Q: What does detailed balance with unit sticking on optB88-vdW//rev-vdW-DF2 give for Rh(211) with adsorbed CHCOH (remark: the same calculation in rev-vdW-DF2 missed its lab check on binding energies)?
A: The log10(k_des/s⁻¹) at 200 °C is -20.0, the log10(k_des/s⁻¹) at 300 °C is -13.3 and the log10(k_des/s⁻¹) at 400 °C is -8.7.

Task: estimate the rev-vdW-DF2 result for CH₃CHCH₂(a) → CH₃CHCH(a) + H(a) on NiAl(110)-Al/Ni (remark: this method missed its lab check).
Answer: forward activation barrier from the adsorbed reactant 0.78 eV and transition-state energy referenced to the vapor-phase reactant 0.36 eV

Q: What does HSE06 on r2SCAN geometries give for an In atom (bonded to 5 O at 2.01 to 2.27 Å) in amorphous In-Zn-O with In:Zn = 1:2 (melt-quench model no. 2, without defects) (remark: such values missed their lab check, which had only other elements; a learned potential made the glass)?
A: The ¹¹⁵In nuclear quadrupole coupling constant (C_Q) is -217 MHz.

Task: estimate the HISS result for an interstitial H2 molecule in amorphous In-Ga oxide (In:Ga = 1:2) (mean over sites beside voids) (remark: a learned potential made the glass; not checked against measurements).
Answer: lowest single-hop barrier for H₂ dissociation into a metal-bound H and a hydroxyl in charge state 0 0.82 eV and minimum Ea for one intersite jump of H₂ (q = 0) 1.03 eV

Task: estimate the HISS result for interstitial Cd in diamond cubic Si (Fd-3m) (net spin 0 μB at charge +2 and 1 μB at charge +1) (remark: one charge is never the lowest (negative U); this method missed its lab check).
Answer: (2+/+) defect level above the top of the valence band 0.83 eV and (2+/+) defect level below the bottom of the conduction band 0.58 eV

Task: estimate the r2SCAN+rVV10//rev-vdW-DF2 result for the surface reaction CH₃CNHCH₂_ads → CH₃CNHCH_ads + H_ads on single-crystal Ru(0001) (remark: not checked against measurements).
Answer: reaction energy for separately adsorbed reactants and products -0.17 eV

Q: What does rev-vdW-DF2//r2SCAN+rVV10 give for the reaction [C6H3N3]H* + RuO4 → [C6H3N3]ORuO2(OH)* at a full inhibitor layer of benzotriazole (bound by benzotriazole → C6H4N3* + ½ H2; 5.0 per nm²), less one molecule per cell, on TiN (100), bare (cell footprint 1.78 nm²) (remark: not checked against measurements; the adsorbed precursor is ionized, so this holds only at about one per cell)?
A: The reaction barrier from the adsorbed state is 0.85 eV.

Task: estimate the PBEsol + transition-state theory with r2SCAN vibrations result for ZrSi (Cmcm) (0.2 at.% excess Si) (remark: the same calculation in r2SCAN missed its lab check on diffusion in compounds; a lower path may exist).
Answer: Ea of the net-transport (non-tracer) diffusivity of Zr along b at 300 °C 4.07 eV, log10 D_Zr (cm²/s) at 100 °C, ∥ b, net transport, not tracer -59.5, log10 D_Zr (cm²/s) at 300 °C, ∥ b, net transport, not tracer -40.4 and log10 D_Zr (cm²/s) at 400 °C, ∥ b, net transport, not tracer -35.1

Task: estimate the one-shot HSE06 on r2SCAN+rVV10 orbitals and geometries result for a freestanding (001)-oriented HfO₂ thin film 6 cation layers thick, cut from the ferroelectric orthorhombic Pca2_1 phase (polar axis c, 1×2 cell, with 2 × (OH⁻ added on the positive face and H⁺ added on the negative face), doped with 1 N for O and 1 F for O per 52 Å² cell, dopants in the middle layers) (remark: not checked against measurements).
Answer: solution energy (taking up HF and NH3 and giving off H2O) 1.656 eV per N

Q: What does HSE06 on r2SCAN geometries give for an O atom (bonded to 3 In; 2.75 Å from the defect) at an O vacancy holding one H (charge -1; as H on metal; the missing O was bonded to 3 In; nearest metals In at 1.4 Å, In at 1.9 Å, In at 2.3 Å, In at 3.1 Å and In at 3.8 Å) in non-crystalline In₂O₃ (remark: such values missed their lab check; a learned potential made the glass; metals trap two of the electrons, and in HSE06 such forms are almost never as stable as charge +1)?
A: The ¹⁷O NMR quadrupolar coupling parameter C_Q is 4.47 MHz.

Task: estimate the r2SCAN+rVV10 result for a free-standing β-Ga₂O₃ (001) slab (C2/m phase) with 6 cation layers (orientation referred to a 12.2 Å × 3.0 Å × 5.8 Å cell, 2×1 periodic cell, after adsorption of 2 H₂O per 37 Å² on each face) (remark: not checked against measurements).
Answer: cation layer 1–2 spacing change vs. bulk (layer 1 at surface, avg. of both sides) -0.2 %, cation layer 2–3 spacing change vs. bulk (layer 1 at surface, avg. of both sides) 0.0 % and cation layer 3–4 spacing change vs. bulk (layer 1 at surface, avg. of both sides) -0.1 %

Task: estimate the PBEsol ΔSCF on r2SCAN geometries result for a Sn–H defect pair (Sn_{Si}–Hᵢ) in low quartz (silicon(IV) oxide) (charge +1, atom: O with 1 H at 1.00 Å, 1 Si at 1.71 Å and 1 Sn at 2.09 Å, 1.0 Å from the defect) (remark: such values missed their lab check).
Answer: ΔBE(O 1s) vs. defect-free bulk 2.89 eV

Q: What does LAK with a full core hole on r2SCAN geometries give for an O atom (neighbours Ga at 1.87 Å (which has 4 O), Ga at 1.92 Å (5 O), In at 2.09 Å (5 O); 2.91 Å from the defect) at an O vacancy (charge 0; the missing O was bonded to 2 In and 1 Ga; nearest metals In at 1.4 Å, Ga at 1.7 Å, In at 2.2 Å, Ga at 3.7 Å and Ga at 3.7 Å) in non-crystalline InGaZnO₄ (1 eV broadening applied, energy calibrant: measured ZnO peak) (remark: such values missed their lab check; a learned potential made the glass)?
A: The O K-edge absorption onset at a cross section of 0.25 Mb is 531.58 eV, the O K-edge absorption centroid position in the 528–548 eV window is 538.48 eV, the E_peak (O K-edge XAS, peak 1 of 2) is 535.6 eV and the energy of the 2nd of 2 peaks in the O K-edge XANES is 541.8 eV.

Task: estimate the PBEsol + Boltzmann transport with a constant relaxation time result for MgRh₆P₄ (P6̄m2, No. 187) (at the r2SCAN equilibrium geometry) (remark: the same calculation in r2SCAN missed its lab check on Hall coefficients for a constant mean free path; the mean Hall coefficient's sign depends on the scattering that is assumed).
Answer: weak-field ordinary Hall coefficient at 295 K with the magnetic field along the a axis -2.90 ×10⁻¹⁰ m³/C, 295 K low-field ordinary Hall coefficient (B along c, electrons negative, holes positive) 2.40 ×10⁻¹⁰ m³/C and orientationally averaged weak-field ordinary Hall coefficient at 295 K -1.13 ×10⁻¹⁰ m³/C

Task: estimate the ωB97X-D3(BJ) result for gaseous FeCl2(CO)3 (name: tricarbonyldichloroiron) (remark: a ground state's spin is unsure).
Answer: distance from central Fe to ligand Cl 2.225 Å, minimum Fe–C distance between central atom and ligand 2.164 Å, maximum centre-to-ligand Fe–C distance 2.346 Å, smallest angle subtended at iron by two bonded carbon atoms 96 deg, maximum C–Fe–C valence angle 169 deg and smallest ∠(C–Fe–Cl) 89 deg

Task: estimate the transition-state theory on r2SCAN+rVV10 result for the reaction [C2H3O2]* + Mo(C6H6)2 → [C2H3O2]Mo(C6H6)* + C6H6 at a full inhibitor layer of acetic acid (bound by AcOH + NH2* → C2H3O2* + NH3; 4.3 per nm²), less one molecule per cell, on amorphous Si3N4 with 4.3 NH2 and 4.3 NH per nm² (1.16 nm² cell, gas at 10 Pa) (remark: not checked against measurements; a structure isn't fully relaxed; from a constrained structure, not a true saddle; its edge-sharing tetrahedra may be unusually reactive; one patch of a glass that a learned potential made; the separated products may be too high; the slab has a lower form; the true top may be higher; with estimated vibrations).
Answer: log10 of the site-normalised net rate (s⁻¹) at 150 °C, parallel reactions not considered 0.3, log10 of the site-normalised net rate (s⁻¹) at 250 °C, parallel reactions not considered 0.2 and log10 of the site-normalised net rate (s⁻¹) at 350 °C, parallel reactions not considered 0.1

Q: What does r2SCAN+rVV10 give for tin-doped HfO₂ in the polar Pca2_1 phase, Sn on 6.25% of cation sites ((001) film, biaxial strain ε = +2%, one quasi-random cation arrangement in a Hf₃₀Sn₂O₆₄ cell)?
A: The effective CN of Sn is 6.0, the mean Sn bond length is 2.099 Å, the effective CN of Hf is 6.6, the mean Hf bond length is 2.140 Å, the effective CN of O is 3.3 and the mean O bond length is 2.138 Å.

Q: What does DFT-r2SCAN give for wurtzite ZnO with 16.7% Mg on the cation sublattice ((0001) film, biaxial strain ε = +3%, one quasi-random cation arrangement in a Zn₄₀Mg₈O₄₈ cell) (remark: not checked against measurements)?
A: The thickness coupling coefficient kt² is 22.5 %.

Q: What does r2SCAN-D4//ωB97X-D3(BJ) give for the O⁻ + HfF₂⁺ ion-pair channel of gas-phase HfOF₂ under electron impact (remark: not checked against measurements)?
A: The 0 K thermochemical limit for the reaction is 13.10 eV.

Q: What does HSE06 ΔSCF on r2SCAN geometries give for an O atom (neighbours Ga at 1.83 Å (which has 4 O), Zn at 1.89 Å (4 O), Zn at 1.95 Å (4 O)) in amorphous mixed oxide of indium, gallium and zinc in the atomic proportions 1:1:2 (melt-quench model no. 1, without defects) (remark: not checked against measurements; a learned potential made the glass)?
A: The EB(O 1s) − ⟨EB(O 1s, defect-free film)⟩ is -0.16 eV.

Q: What does harmonic transition-state theory on rev-vdW-DF2 give for the reaction Al(C2H5)2(EtCp)* → Al(C2H5)(EtCp)* + C2H5* on Al-terminated RuAl(100) (remark: this method missed its lab check on barriers)?
A: The log₁₀ of the forward rate constant kf (s⁻¹) at 200 °C is 5.3, the log₁₀ of the forward rate constant kf (s⁻¹) at 300 °C is 6.8, the log₁₀ of the forward rate constant kf (s⁻¹) at 400 °C is 7.8, the log10 of the reverse rate constant in s⁻¹ at 300 °C, per site at unit coverages is 6.4 and the log10 of the reactive sticking probability at 300 °C is 0.0.

Task: estimate the rev-vdW-DF2//r2SCAN+rVV10 result for the reaction GeH4 → GeH3* + H* on a-Al₂O₃ with a surface OH coverage of 7.2 per nm² (cell footprint 1.11 nm²) (remark: r2SCAN+rVV10 missed its lab check on barriers; includes a surface proton's move; one patch of a glass that a learned potential made; the slab has a lower form).
Answer: reaction barrier from the adsorbed state 1.32 eV

Task: estimate the PBE0-D3(BJ)//ωB97X-D3(BJ) result for the gas-phase insertion SiH3N(CH3)2 + SiF2 → CH3N(CH3)SiH2SiHF2.
Answer: 298 K reaction enthalpy -135.1 kJ mol⁻¹

Q: What does harmonic transition-state theory on r2SCAN+rVV10//rev-vdW-DF2 give for the surface reaction CH₃NHC* → CH₃NC* + H* on the Si-terminated MnP-type RhSi(011) surface (axes b < a < c) (remark: the same calculation in rev-vdW-DF2 missed its lab check on barriers)?
A: The log₁₀ of the forward rate constant kf (s⁻¹) at 200 °C is 3.3, the log₁₀ of the forward rate constant kf (s⁻¹) at 300 °C is 5.0, the log₁₀ of the forward rate constant kf (s⁻¹) at 400 °C is 6.2 and the log10 of the reverse rate constant in s⁻¹ at 300 °C, per site at unit coverages is 4.1.

Task: estimate the r2SCAN+rVV10 result for atomic O adsorbed on 4H-SiC(0001), with one H on each top Si atom (1.02 adsorbates per nm²) (remark: at best metastable, as a reacted form is lower in r2SCAN+rVV10; a bond of the surface opens).
Answer: net charge of the adsorbed species by Bader partitioning -1.36 e, vacuum level shift upon adsorption 0.05 eV and magnitude of the net Hirshfeld spin moment on the adsorbate 0.00 μ_B

Q: What does rev-vdW-DF2 give for subsurface interstitial O under the Si-terminated tetragonal WSi2(112) surface (the most weakly bound atom of an adsorbed layer of 4.8 O atoms/nm² (4 per cell), with the others left on the surface, most stable site 2.15 to 4.3 Å deep) (remark: this method missed its lab check on pure metals)?
A: The energy difference ΔE with respect to O at the surface adsorption site is 4.05 eV.

Q: What does PBE0-D3(BJ) give for gaseous SiCl3N(C(CH3)(NCH3))(CH3)?
A: The static dipole moment is 7.37 D, the HOMO energy is -7.14 eV, the calculated H-L gap is 6.40 eV, the ZPVE is 363.5 kJ mol⁻¹ and the S⦵ at 298 K is 482 J/(mol K).

Task: estimate the scalar-relativistic CCSD(T) result for an isolated pair of neutral B and Y atoms (lowest electronic state found, classical scattering by the repulsive part of the potential, by centre-of-mass energy) (remark: not checked against measurements).
Answer: σMT(E = 100 eV) 2.43 Å², σMT(E = 300 eV) 1.35 Å², σMT(E = 1000 eV) 0.597 Å² and σMT(E = 3000 eV) 0.247 Å²

Q: What does RPBE//r2SCAN+rVV10 give for the reaction MeSH → CH3S* + H* (by C-H scission; MeSH = methanethiol) on clean W(110) surface (cell footprint 1.13 nm²) (remark: not checked against measurements)?
A: The reaction energy from the separated reactants to the adsorbed products is -1.05 eV.

Q: What does B2GP-PLYP-D3(BJ)//ωB97X-D3(BJ) give for the gas-phase dissociative electron attachment e⁻ + SiMe3(acac) → SiMe3 + acac⁻ (acac: acetylacetonato) (remark: not checked against measurements)?
A: The 0 K thermochemical limit for the reaction is 1.47 eV.

Task: estimate the r2SCAN-D4//ωB97X-D3(BJ) result for cleavage of the CClBrI–H bond in gas-phase CHClBrI (remark: not checked against measurements).
Answer: bond strength (BDE, 0 K) 3.67 eV

Q: What does RPBE//r2SCAN+rVV10 give for the reaction Si (adatom) + Ge (top layer) → Si (top layer) + Ge (adatom) (incorporation of an adatom) on clean Ge(001)-2x1 (cell cross-section 2.56 nm² parallel to the surface) (remark: not checked against measurements)?
A: The incorporation energy (negative if favourable) is -0.30 eV.